formula & symmetry & theory & change of the mean refractive index with pressure [10⁻³ per GPa] & largest stress-optic coefficient [per TPa] & largest acousto-optic figure of merit for longitudinal sound [10⁻¹⁵ s³/kg] & largest Brillouin figure n⁷p²/ρv [10⁻⁹ m² s/kg] \\
\hline
ZrSnO4 & P2/c & r2SCAN+rVV10 & -0.82 & 10.97 & 2.19 & 44.1 \\
Zr3WN6 & Iba2 & r2SCAN+rVV10 & 16.38 & 15 & 32.65 & 4050 \\